First-principles data

interstitial N at the coincidence interface of tetragonal MoSi2(110) with O-terminated α-quartz SiO2(0001), most energetically favourable site, 1 impurity atom per 1.59 nm², cell matching 9:7, misorientation 19°, strain on SiO$_2$ 4.4%/4%; r2SCAN (remark: an idealized interface, with no sites tried inside the SiO2; the partner has distorted); shortest N-Si distance from the solute 1.77 Å; shortest N-Mo distance from the solute 2.41 Å; Bader charge of the N solute -2.23 e; Voronoi volume of the N solute 12.7 Å³